DFT-HSE06 gives Nb on Ca's site in CaF2 (space group Fm-3m) an E_ZPL (electron capture, initial charge +2) of 4.76 eV, a Franck–Condon shift for electron capture at charge +2 of 2.42 eV, an average vibrational quantum for electron capture by a centre of charge +2 of 46 meV, a lower bound on the HR factor for electron capture at charge +2 of 52.3, a classical barrier for electron capture by multiphonon emission at a center of charge +2 of 0.56 eV and a free-to-bound emission peak (radiative electron capture, initial q = +2) of 2.34 eV. r2SCAN+rVV10 with HSE06 band edges gives a vanadium dopant on a zinc site in ordered Mg0.5Zn0.5Se (space group P-4m2, tetragonal) (ordered phase of the alloy) (remark: this method missed its lab check on levels) a ZPL for capture of a valence-band hole (initial charge state 0) of 1.70 eV, an E_rel (h⁺ capture at q = 0) of 0.46 eV, a mean phonon energy ħω for hole capture at q = 0 of 25 meV, a HR factor S, lower limit (h⁺ capture, charge state 0) of 18.0, a classical nonradiative hole-trapping barrier (defect charge 0 before capture) of 0.84 eV and a PL band width W(300 K) for hole capture by the 0 state of 0.38 eV. r2SCAN with HSE06 band edges gives a palladium dopant on an aluminum site (Pd_{Al}) in ordered AlSb0.125As0.875 (space group F-43m, cubic) (ordered alloy, 16e site, first shell of 3 As and 1 Sb atoms, mean neighbour distance 2.49 Å) (remark: a lower state may be missing) a ZPL for capture of a valence-band hole (initial charge state -1) of 1.04 eV, an E_rel (h⁺ capture at q = -1) of 0.17 eV, a mean phonon energy ħω for hole capture at q = -1 of 27 meV, a HR factor S, lower limit (h⁺ capture, charge state -1) of 6.2, a classical nonradiative hole-trapping barrier (defect charge -1 before capture) of 1.13 eV and a PL band width W(300 K) for hole capture by the -1 state of 0.23 eV. DFT-HSE06 predicts that a manganese dopant on an aluminum site (Mn_{Al}) in ordered Ga0.125Al0.875N (space group Cm, monoclinic) (chemically ordered alloy, 4b site, 4 N neighbors, mean bond length 1.89 Å) (remark: this method missed its lab check on levels) has an E_ZPL (electron capture, initial charge 0) of 2.97 eV, a Franck–Condon shift for electron capture at charge 0 of 0.84 eV, an average vibrational quantum for electron capture by a centre of charge 0 of 86 meV, a lower bound on the HR factor for electron capture at charge 0 of 9.8, a classical barrier for electron capture by multiphonon emission at a center of charge 0 of 1.35 eV and a free-to-bound emission peak (radiative electron capture, initial q = 0) of 2.13 eV.